compound & theory & remark & B–N distance in the transition state, breaking bond [Å] & abs(ν$_{imag}$) at the TS, rigid slab [cm⁻¹] & net QTAIM charge on the adsorbate in the transition state [e] & ZPE correction to the forward barrier [eV] \\
\hline
the reaction BN* → B* + N* on Si-terminated TaSi2(10-12) & rev-vdW-DF2 & - & 2.05 & 277 & -2.81 & -0.04 \\
the reaction BN* → B* + N* on Al/Sc-terminated Al3Sc(111) & rev-vdW-DF2 & the surface itself rearranges & 2.23 & 160 & -3.94 & -0.06 \\
the reaction BN* → B* + N* on Ru(0001) & rev-vdW-DF2 & - & 2.05 & 380 & -0.68 & -0.04 \\